Computed values

Q: What does HSE06 give for S_{N} (site 3 of 3) in Mg2LaNbN4 (Pmn2_1) (sublattice concentration 1/16)?
A: The a-axis lattice constant is 7.337 Å, the unit cell dimension b is 6.049 Å, the c-axis lattice parameter is 5.554 Å, the average of the 3 shortest interatomic distances from the doping site is 2.403 Å and the relative change in mean atomic volume is 3.134 %.

Measurements on LaNiO3 (R-3c) find a = 3.859 Å (perovskite, pseudocubic lattice parameter).
Task: estimate the r2SCAN result for LaNiO3 (R-3c).
Answer: a-axis lattice constant 5.461 Å and c-axis lattice parameter 13.08 Å

Task: estimate the r2SCAN result for KHfO3 (C2/c).
Answer: a-axis lattice constant 10.29 Å, unit cell dimension b 11.47 Å, c-axis lattice parameter 5.515 Å, crystallographic density Dx 5.425 g/cm^3, average nearest-neighbor distance 2.042 Å and angle β between the conventional lattice vectors a and c 92.68 deg

Task: estimate the r2SCAN result for Sb_{N} (site 1 of 2) in Al6N2P3As (Cm) (sublattice concentration 1/6).
Answer: a-axis lattice constant 13.75 Å, unit cell dimension b 3.695 Å, c-axis lattice parameter 8.717 Å, average of the 4 shortest interatomic distances from the doping site 2.553 Å and relative change in mean atomic volume 5.972 %

Task: estimate the r2SCAN result for As_{Sb} in Cs2AuSb (Cmcm) (sublattice concentration 1/8).
Answer: a-axis lattice constant 11.64 Å, unit cell dimension b 7.961 Å, c-axis lattice parameter 7.258 Å, average of the 2 shortest interatomic distances from the doping site 2.493 Å and relative change in mean atomic volume -1.620 %

Q: What does r2SCAN give for Nb_{Ge} in kesterite-type Cu2ZnGeS4 (sublattice concentration 1/4)?
A: The a-axis lattice constant is 5.310 Å, the c-axis lattice parameter is 10.62 Å, the average of the 4 shortest interatomic distances from the doping site is 2.357 Å and the relative change in mean atomic volume is 1.039 %.

Q: What does r2SCAN give for LaNi2GeSb (P4/nmm)?
A: The a-axis lattice constant is 4.319 Å, the c-axis lattice parameter is 9.952 Å, the crystallographic density Dx is 8.063 g/cm^3, the average nearest-neighbor distance is 2.623 Å and the minimum distance between any two atoms is 2.411 Å.

Q: What does PBEsol give for a (010) film of BaIr2Sn2 (about 12 Å thick (on the ordered crystal's own axes))?
A: The a-axis lattice constant is 6.317 Å, the unit cell dimension b is 7.473 Å, the average nearest-neighbor distance is 2.755 Å and the geometric thickness (center to center of the outermost atoms) is 10.03 Å.

As measured, TaP (NbAs type, I41md) has a density of 10.9 g/cm³.
Q: What does r2SCAN give for TaP (P21/m) (remark: doubtful: the differences between the cells may be largely numerical noise or rounding)?
A: The a-axis lattice constant is 3.199 Å, the c-axis lattice parameter is 4.746 Å, the crystallographic density Dx is 11.33 g/cm^3 and the average bond length from Ta to its 7 closest atoms is 2.622 Å.

Q: What does r2SCAN give for Mg14InGa (P4/mmm)?
A: The a-axis lattice constant is 6.293 Å and the c-axis lattice parameter is 8.874 Å.

Q: What does r2SCAN give for Sn_{W} in inverse trirutile WV2O6 (sublattice concentration 1/4)?
A: The a-axis lattice constant is 4.591 Å, the c-axis lattice parameter is 8.976 Å, the average of the 6 shortest interatomic distances from the doping site is 2.064 Å and the relative change in mean atomic volume is -0.090 %.

Q: What does PBEsol give for Ni2Pd2CuAg (P-1)?
A: The a-axis lattice constant is 3.835 Å, the unit cell dimension b is 4.470 Å, the c-axis lattice parameter is 5.213 Å, the crystallographic density Dx is 10.65 g/cm^3, the average nearest-neighbor distance is 2.600 Å and the average bond length from Pd to its 12 closest atoms is 2.643 Å.

Task: estimate the r2SCAN result for SrCuGe (I4_1md).
Answer: a-axis lattice constant 4.340 Å, c-axis lattice parameter 14.59 Å, crystallographic density Dx 5.409 g/cm^3, average nearest-neighbor distance 2.715 Å and minimum distance between any two atoms 2.454 Å

Task: estimate the r2SCAN result for SrRuSi3 (I4mm).
Answer: a-axis lattice constant 4.231 Å and c-axis lattice parameter 10.14 Å

Task: estimate the r2SCAN result for Ca4AlSn3 (I4/mcm).
Answer: a-axis lattice constant 12.17 Å, c-axis lattice parameter 5.980 Å, crystallographic density Dx 4.075 g/cm^3, average nearest-neighbor distance 3.070 Å and minimum distance between any two atoms 2.930 Å

Task: estimate the r2SCAN result for Sb substituting for Sn (next to 3 Ge and 1 Si) in Sn2Ge7Si7 (Pm) (1 in 4).
Answer: a-axis lattice constant 6.977 Å, unit cell dimension b 4.002 Å, c-axis lattice parameter 13.16 Å, average of the 4 shortest interatomic distances from the doping site 2.633 Å and relative change in mean atomic volume 0.370 %

Task: estimate the r2SCAN result for BaCuSi (P213).
Answer: a-axis lattice constant 6.616 Å

Q: What does r2SCAN give for Ga6Al2NP7 (Pm)?
A: The a-axis lattice constant is 9.234 Å, the unit cell dimension b is 3.785 Å and the c-axis lattice parameter is 9.256 Å.

Q: What does r2SCAN give for S_{As} (site 2 of 2) in Ga6PAs5 (P31m) (sublattice concentration 1/15)?
A: The a-axis lattice constant is 6.908 Å, the c-axis lattice parameter is 6.502 Å, the average of the 4 shortest interatomic distances from the doping site is 2.483 Å and the relative change in mean atomic volume is 0.424 %.

Task: estimate the PBEsol result for RuCoCuAl (F-43m).
Answer: a-axis lattice constant 5.785 Å, crystallographic density Dx 8.595 g/cm^3, average nearest-neighbor distance 2.505 Å and minimum distance between any two atoms 2.505 Å

Q: What does r2SCAN give for PtCu3Al3 (R3m)?
A: The a-axis lattice constant is 2.786 Å and the c-axis lattice parameter is 43.06 Å.

Task: estimate the r2SCAN result for Zn_{Ag} in SrAgAl6 (P4/mmm) (sublattice concentration 1/4).
Answer: a-axis lattice constant 4.425 Å, c-axis lattice parameter 8.426 Å, average of the 8 shortest interatomic distances from the doping site 2.614 Å and relative change in mean atomic volume -0.360 %

Q: What does r2SCAN give for Au_{Ir} in B2 IrAl (Pm-3m) (sublattice concentration 1/16)?
A: The a-axis lattice constant is 3.005 Å, the average of the 8 shortest interatomic distances from the doping site is 2.630 Å and the relative change in mean atomic volume is 1.207 %.

Task: estimate the r2SCAN result for Mn substituting for Ni in Mg2Sc3Ni3 (P63/mcm) (1 in 12).
Answer: a-axis lattice constant 7.726 Å, c-axis lattice parameter 5.395 Å, average of the 11 shortest interatomic distances from the doping site 2.853 Å and relative change in mean atomic volume 1.329 %